A defect pair of lithium on the zinc site and a missing zinc atom in wurtzite zinc oxide (P63mc, hexagonal) (charge -2, spin 1/2, about C1 symmetry, nucleus: Zn with 4 O at 1.93 to 1.99 Å, 3.48 Å from the atom with the most spin) was studied in HSE06 (remark: the isotropic part lacks core polarization), where its smallest-magnitude principal value of the ⁶⁷Zn hyperfine tensor equals -1.20 MHz, its zinc-67 hyperfine interaction along the principal axis of intermediate coupling strength equals -1.45 MHz and its largest-magnitude principal value of the ⁶⁷Zn hyperfine tensor equals -1.50 MHz.

Within RPBE, a 6-atom Cu cluster on bare distorted cubic TaN(100) (most stable configuration found, no reaction with the surface) (remark: the same calculation in r2SCAN+rVV10 missed its lab check; a soft, vacancy-free slab, unlike the real crystal) is found to have a cluster binding energy per atom vs. separated adatoms on the surface (positive = bound) of 0.58 eV, an energy to remove one atom from the cluster as an isolated adatom of 0.81 eV, an E_f/atom, referenced to the bulk metal of 0.74 eV, a per-atom atomisation energy of the adsorbed cluster into gas-phase atoms, leaving the clean slab of 2.30 eV, a reaction energy for dissociation into adsorbed fragments of 4 and 2 atoms of 0.98 eV and a reaction energy for dissociation into adsorbed fragments of 3 and 3 atoms of 1.22 eV.

Within r²SCAN, an O atom (bonded to 2 In and 2 Zn; 3.76 Å from the defect) at interstitial H (charge -1; as a hydroxyl; nearest metals Zn at 2.3 Å, Ga at 2.3 Å, Zn at 2.6 Å, Zn at 2.7 Å and In at 2.7 Å) in amorphous In-Ga-Zn oxide (In:Ga:Zn = 4:2:3) (remark: such values missed their lab check; a learned potential made the glass; metals trap two of the electrons, and in HSE06 such forms are almost never as stable as charge +1) is found to have a ¹⁷O NMR quadrupolar coupling parameter C_Q of 2.61 MHz and an EFG asymmetry parameter η of 0.73.

Within r2SCAN ΔSCF, an O atom (neighbours Zn at 1.95 Å (which has 4 O), In at 2.07 Å (5 O), In at 2.12 Å (6 O); 2.51 Å from the defect) at interstitial H (charge -1; as H on metal; nearest metals Zn at 1.7 Å, Zn at 1.8 Å, In at 2.2 Å, Zn at 2.5 Å and In at 3.2 Å) in amorphous InGaZnO4 (remark: not checked against measurements; a learned potential made the glass; usually not the lowest form at this charge; without the cell's charged background, about 0.2 eV higher per unit of positive charge) is found to have a ΔEB(O 1s) with respect to the pristine-film O average of -0.95 eV.

Within rev-vdW-DF2//r2SCAN+rVV10, the reaction AlCl3(py)* + pyridine(g) → AlCl3(py)2* (py = pyridine) at a top Al atom (originally bonded to 3 O) on bare amorphous Al2O3 surface (1.11 nm^2 surface supercell) (remark: not checked against measurements; a state may be metastable; crowded by its periodic images; one patch of a glass that a learned potential made) is found to have a reaction energy of ligand uptake of -0.62 eV.

A Ga atom (bonded to 5 O; 3.46 Å from the defect) at an O vacancy holding one H (charge +1; as H on metal; the missing O was bonded to 1 In and 3 Ga; nearest metals Ga at 2.1 Å, Ga at 2.1 Å, In at 2.2 Å, Ga at 2.4 Å and Ga at 3.2 Å) in amorphous indium gallium oxide with an atomic In:Ga ratio of 1:2 was studied in r²SCAN (remark: such values missed their lab check; a learned potential made the glass), where its ⁷¹Ga quadrupolar coupling constant C_Q equals -19.8 MHz and its EFG asymmetry parameter η equals 0.75.

The (112) facet of cobalt disilicide (CoSi2) (CaF2 type, unreconstructed, vicinal of (111), intact Si-Co-Si terrace layer, lowest-energy edge (PBEsol, midpoint μ), min. CN = 5 at Si, ΔN_Si = +1 per period vs. bulk + terraces) was studied in LDA on rescaled PBEsol geometries (remark: not checked against measurements), where its E_vac − EF equals 5.0 eV.

Within LAK on r2SCAN geometries, an O atom (bonded to 2 In and 1 Zn; to 3 In and 1 Zn without the defect; 3.43 Å from the defect) at interstitial H (charge -1; as a hydroxyl; nearest metals Ga at 2.4 Å, In at 2.5 Å, In at 2.6 Å, Zn at 2.7 Å and In at 3.0 Å) in amorphous In-Ga-Zn oxide (In:Ga:Zn = 2:1:1) (remark: such values missed their lab check; a learned potential made the glass; it may ionize in a larger cell; metals trap two of the electrons, and in HSE06 such forms are almost never as stable as charge +1) is found to have a ¹⁷O NMR quadrupolar coupling parameter C_Q of -2.92 MHz.

N on O's site in anatase TiO2 (I41/amd) (charge 0, spin 1/2, about C2v symmetry, nucleus: O with 3 Ti at 1.92 to 2.00 Å, 4.07 Å from the atom with the most spin) was studied in r2SCAN on HSE06 geometries (remark: this charge is never the stable one), where its eQV_zz/h at the ¹⁷O nucleus equals -1.08 MHz and its site spin magnetisation (Voronoi-cell integration) equals -0.002 electrons.

Within ωB97M-V/SMD//B3LYP-D4, the second transition state in the aqueous cleavage of the Ti-N bond of Ti(OH)3-NHTi(OH)3 (a cluster model of the oxidised surface of a nitride of Ti) by HF (3 further explicit waters, etchant at 1 mol/L, a path on which the metal first binds the new group; at this point: Ti-N breaks) is found to have an IAO charge on the central Ti atom of 1.56 e and an IAO atomic charge on the departing N atom of -0.89 e.

Within RPBE//rev-vdW-DF2, the (211) surface of NbAl3 (I4/mmm) (outer planes as cut: Nb/Al/Al/Al at depths of 0.0/0.4/0.8/1.3 Å, axes: 3.8 × 3.8 × 8.6 Å) (remark: not checked against measurements) is found to have an E_vac − EF of 3.5 eV.

Within PBE0-D3(BJ)//ωB97X-D3(BJ), the gas-phase dissociative electron attachment e⁻ + MoCp(allyl) → Mo(allyl)⁻ + Cp (remark: not checked against measurements; a ground state's spin is unsure) is found to have a thermodynamic threshold energy at 0 K of 3.44 eV.

Within ωB97M-V/SMD//B3LYP-D4 with 12 explicit outer waters and a learned potential's vibrations, the aqueous conversion of [Cu(C5H7O2)(OH)(H2O)3] (octahedral, doublet, ligand bound by 2 carbonyl O) to [Cu(C5H7O2)(OH)(H2O)] (square planar, doublet, ligand bound by 2 carbonyl O) (balanced by liquid water; ligand, in any protonation state: acetylacetonate) (remark: not checked against measurements; unsure by about 10 kJ/mol) is found to have a ΔG°(25 °C) of 7.0 kJ/mol.

Within r2SCAN+rVV10, a tetragonal KNbO3(001) thin film (space group P4mm) with aluminum (001) top and bottom electrodes shorted together (17 cation planes thick, ending in NbO2, fcc Al strained to fit the film, abrupt single-domain model, at the interface that the polarization points toward) (remark: not checked against measurements) is found to have an interface distance d from the film's terminal cations to the electrode's first atomic layer of 2.02 Å, a buckling of the first electrode layer of 0.00 Å, an area-normalized Bader charge of the adjacent half-electrode of 5.55 e/nm², an average Bader charge of the film's outermost O atoms of -1.41 e and a maximum vertical offset Δz of the film's O from its outermost cations (positive toward the electrode) of 0.02 Å.

Within rev-vdW-DF2, the reaction Ru(EtCp)(dmpd)* → Ru(CH3C(CH)CHC(CH2)CH3)(EtCp)* + H* on Ru(0001) precovered with 1.3 dmpd per nm² (1.59 nm² cell, dmpd: 2,4-dimethylpentadienyl) is found to have a stretched C-H bond length in the TS geometry (bond breaking) of 1.46 Å, a magnitude of the imaginary frequency at the transition state in the rigid-slab approximation of 754 cm-1, a transition-state net Bader charge of the adsorbate of -0.44 e and a ΔZPE‡ (forward) of -0.24 eV.

Within PBEsol, a defect pair of nitrogen on the carbon site and a missing carbon atom in 4H-silicon carbide (P63mc, hexagonal) (at the lowest point of the migration energy curve) (remark: a rival form or path lies close; not checked against measurements) is found to have a V_rel (q = -1, EF = VBM) of -2.6 Å^3 and an Ω_rel for q = -1 with EF at the conduction-band minimum of -2.7 Å^3.

CHC adlayer on the Al-terminated RuAl (100) facet (cell cross-section 1.07 nm^2) was studied in RPBE//rev-vdW-DF2 (remark: not checked against measurements; at best metastable in rev-vdW-DF2), where its E_form per adsorbate (mean, 11.2 nm⁻², reference states CH4(g), H2(g)) equals 4.53 eV.

Within RPBE//rev-vdW-DF2, cyclo[CCCHCHCH] adsorbed on Mo(111) (remark: the same calculation in rev-vdW-DF2 missed its lab check) is found to have an energy of formation from CH4(g) and H2(g) of 5.67 eV.

A freestanding 1.2-nm-diameter nanowire oriented along the [100] direction of tantalum phosphide (TaP) (I41md, tetragonal) (24 atoms per unit cell, composition Ta12P12) was studied in RPBE on rescaled r2SCAN geometries (remark: this method missed its lab check on elements' work functions), where its WF equals 4.22 eV.

Mercury at a substitutional site in α-germanium (net magnetization 1 μB (q = -1), 0 μB (q = -2)) was studied in r²SCAN (remark: depends on the cell's size), where its ΔQ (-1/-2) equals 1.09 amu^½ Å and its largest single-atom relaxation between charge states -1 and -2 equals 0.03 Å.

Within PBE0-D3(BJ)//ωB97X-D3(BJ), the product complex of the gas-phase ligand exchange MoOCl4 + Al(C2H5)3 → MoO(C2H5)Cl3 + Al(C2H5)2Cl (singlet) (remark: not checked against measurements) is found to have a relative enthalpy ΔH at 298 K (isolated reactants taken as zero) of -185.6 kJ/mol.

S on Si's site next to interstitial H in diamond cubic Si (Fd-3m) (net spin 0 μB at charge +1 and 1 μB at charge 0) was studied in HISS (remark: depends on the cell's size; such values missed their lab check), where its E(q = +1, Req of q = 0) − E(q = +1, Req of q = +1) equals 0.03 eV, its Huang–Rhys S of the final charge state +1 after a vertical transition at the geometry of charge state 0 equals 1.0, its 1D effective phonon energy ħΩ, charge +1, +1/0 CCD equals 30 meV, its E(q = 0, Req of q = +1) − E(q = 0, Req of q = 0) equals 0.03 eV, its Huang–Rhys S of the final charge state 0 after a vertical transition at the geometry of charge state +1 equals 0.90 and its 1D effective phonon energy ħΩ, charge 0, +1/0 CCD equals 28 meV.

The etch step (*O)SiF3 + CHF3(g) → *OCHF2 + SiF4(g) (CHF3 breaking the last Si-O back bond; once the site has reacted with 1 HF) on amorphous SiO2 with 4.1 F per nm² (at the Si that starts bonded to F at 1.56, F at 1.57, F at 1.57 and O at 1.61 Å, whose 1.61 Å bond breaks, 1.45 nm² cell) was studied in HSE06-D3(BJ)//r2SCAN+rVV10 (remark: one edge is a state of the slab's back; one patch of a glass that a learned potential made; one site of one small amorphous model; the surface is metastable, as it has a lower form), where its vacuum-aligned lowest unoccupied level of the product slab, free of gaseous products equals -2.32 eV.

Ni/Si-terminated NiSi(111) with adsorbed NiCl2 was studied in detailed balance with unit sticking on r2SCAN+rVV10//rev-vdW-DF2 (remark: the same calculation in rev-vdW-DF2 missed its lab check on binding energies), where its log10(kd/s⁻¹) for desorption at 200 °C equals -25.4, its log10(kd/s⁻¹) for desorption at 300 °C equals -18.0 and its log10(kd/s⁻¹) for desorption at 400 °C equals -12.8.